DFT results

Compound & Space group & System & Theory & Result \\
\hline
Pd7AlGe2 & I4/mmm & As at the Ge position, 1 in 6 & SG4 & D(E) averaged from about 0.4 eV below to about 0.4 eV above EF 0.325 states/eV per atom \\
Ti5In3 & P63/mcm & Ga substituting for In, 1 in 12 & LDA & D(E) averaged from about 0.4 eV below to about 0.4 eV above EF 1.211 states/eV per atom \\
1T-TiSe2 & P-3m1 & Lu substituting for Ti, 11.1% Lu & rVV10 & D(E) averaged from about 0.4 eV below to about 0.4 eV above EF 0.284 states/eV per atom \\
BaYCu2Ge2 & P-3m1 & neutral Ba vacancy, 24-atom cell & optB88-vdW & D(E) averaged from about 0.4 eV below to about 0.4 eV above EF 0.473 states/eV per atom \\
Zr3Ti3Ge2Si & P31m & - & r2SCAN & D(E) averaged from about 0.4 eV below to about 0.4 eV above EF 0.651 states/eV per atom \\
Sc6IrAg5 & Immm & neutral Ag vacancy (site 2 of 3), 24-atom cell & LDA & D(E) averaged from about 0.4 eV below to about 0.4 eV above EF 0.916 states/eV per atom \\
LaTa2Ir2 & I4/mmm & neutral La antisite on the Ta site, 25-atom cell & TM & D(E) averaged from about 0.4 eV below to about 0.4 eV above EF 0.599 states/eV per atom \\
Hf3Zr3CN5 & Pmm2 & O at the N position (site 3 of 5), 1 in 10 & PBEsol & D(E) averaged from about 0.4 eV below to about 0.4 eV above EF 0.286 states/eV per atom \\
MoPt2-type WPt2 & - & - & HSEsol & D(E) averaged from about 0.4 eV below to about 0.4 eV above EF 0.408 states/eV per atom \\
Pt7Cu & Fm-3m & Mg at the Cu position, 1 in 4 & r2SCAN & D(E) averaged from about 0.4 eV below to about 0.4 eV above EF 1.060 states/eV per atom \\
Ca2TiRh4As3 & P-4m2 & neutral Rh antisite on the As site (5-fold site), 30-atom cell & HSE06 & D(E) averaged from about 0.4 eV below to about 0.4 eV above EF 0.368 states/eV per atom \\
Hf5Si4 & P6_3/mcm & As at the Si position (8-fold site), 6.25% As & GAM & D(E) averaged from about 0.4 eV below to about 0.4 eV above EF 0.411 states/eV per atom \\
Ca2Cu4ZnGe3 & P-4m2 & neutral Zn-on-Ca antisite, 30-atom cell & LDA & D(E) averaged from about 0.4 eV below to about 0.4 eV above EF 0.382 states/eV per atom \\
In4Ga2P3Sb3 & P1 & neutral Ga vacancy (next to 3 P and 1 Sb), 36-atom cell & PBEsol & D(E) averaged from about 0.4 eV below to about 0.4 eV above EF 0.159 states/eV per atom \\
Ti2InGa & P4/mmm & neutral In vacancy, 32-atom cell & PBEsol & D(E) averaged from about 0.4 eV below to about 0.4 eV above EF 0.840 states/eV per atom \\
Sr2Ru3O8 & C2/m & - & PBEsol & D(E) averaged from about 0.4 eV below to about 0.4 eV above EF 0.698 states/eV per atom; spin polarization near the Fermi level -10.61 %; highest spin moment of any atom 0.649 μ_B \\